| Formula | System | Method | Remark | N$_{contacts}$/A for O(film)–Si(electrode) [per nm²] | min. contact length (film O to electrode Si) [angstrom] | Mean interfacial bond length between film O and electrode Si [angstrom] | N$_{contacts}$/A for Hf(film)–Si(electrode) [per nm²] | min. contact length (film Hf to electrode Si) [angstrom] | Mean interfacial bond length between film Hf and electrode Si [angstrom] |
|---|---|---|---|---|---|---|---|---|---|
| polar o-phase (Pca21) Hf$_{0.5}$Zr$_{0.5}$O$_{2}$ (001) layer between two grounded Si-terminated CoSi$_{2}$ (001) contacts | 8 cation planes thick, ordered alloy, fluorite-type CoSi2 strained to fit the film, abrupt single-domain model, polarization counted from cubic fluorite, with 1/2 F added for each outermost cation at its top interface, polarized away from the top interface, at the interface that the polarization points toward | r2SCAN+rVV10 | not checked against measurements; the electrode is strained by up to 5.1%; an electrode reconstructed | 7.6 | 1.73 | 1.73 | 15.1 | 2.82 | 2.96 |